DFT results

At the r2SCAN level, IrAl (CsCl prototype), Σ5 (310)[001] symmetric tilt GB, Ir on Al site (substituting on the most compressed Al site, one antisite atom per 0.85 nm²) (remark: not checked against measurements) shows a ΔE_seg from a substitutional site in bulk IrAl (negative = attractive) of -0.04 eV.